Within transition-state theory on RPBE with PBEsol's prefactor, an isolated Ru adatom on Cu(100) whose top layer contains Cr at a fraction of 1/4 (remark: not checked against measurements; functionals disagree on its spin; the added element's arrangement is assumed) is found to have a rate per path of hopping in the easiest direction (25 °C) of 6e-05 s⁻¹, a rate per path of hopping in the easiest direction (100 °C) of 0.15 s⁻¹, a rate per path of hopping in the easiest direction (250 °C) of 1100 s⁻¹ and a rate per path of hopping in the easiest direction (400 °C) of 150000 s⁻¹.

Within transition-state theory on RPBE with PBEsol's prefactor, an isolated Co adatom on one Ni layer pseudomorphic with Ru(0001) (remark: not checked against measurements; it's partly embedded in the top layer; the added element's arrangement is assumed; only a scale, as the barrier is under 3 kT) is found to have a rate per path of hopping in the easiest direction (400 °C) of 3.6e+11 s⁻¹.